| compound | symmetry | case | functional | result |
|---|---|---|---|---|
| Zr<sub>5</sub>Al<sub>2</sub>C<sub>3</sub> | R-3m, #166 | uniaxial strain ∥ [0001]: -0.8% | PBEsol | DOS near E<sub>F</sub> (about ±0.2 eV) 0.288 states/eV per atom; E<sub>strained</sub> − E<sub>unstrained</sub> 0.771 meV/atom; axial stress under uniaxial loading (tensile positive) -1.838 GPa |
| BaZnVO4 (barium zinc vanadium oxide) | I4mm, no. 107 | external pressure of 5 GPa | PET-OMat-S (machine-learned potential) | average volume per atom 14.2 Å³ per atom |
| Fe<sub>2</sub>PBr | R-3m, #166 | at 9 GPa | revTPSS | average volume per atom 13.7 Å³ per atom |
| Cd<sub>2</sub>TiO<sub>4</sub> | Pbam, #55 | - | HSE06 | calculated VBM–CBM gap 2.93 eV |